Computed values

Q: What does revPBE+D3(BJ) give for zinc germanium dinitride (#156)?
A: The c$_{44}$ is 47.05 GPa, the Poisson's ratio (Voigt–Reuss–Hill average) is 0.303, the longitudinal sound speed in the polycrystalline material is 6.202 km s⁻¹, the polycrystalline transverse sound velocity is 3.295 km s⁻¹ and the θ$_D$ from the mean sound velocity is 482.0 K.

Q: What does PET-MAD-S 1.6 (machine-learned potential) give for Hf$_2$NbMo$_2$C$_5$ (#139)?
A: The E$_f$ is -0.5 eV atom⁻¹.

Q: What does DFT (r2SCAN) give for a sheet of BiGe$_2$SbS$_5$ (ε$_{biax}$ = +0.75% in plane)?
A: The E$_{strain}$ is 0.941 meV/atom and the avg. in-plane σ$_{2D}$ (tension > 0) is 1.349 N/m.

Task: estimate the PET-OMAD-S (machine-learned potential) result for InGaSe$_2$ (#140).
Answer: cell volume per atom 25 Å³ per atom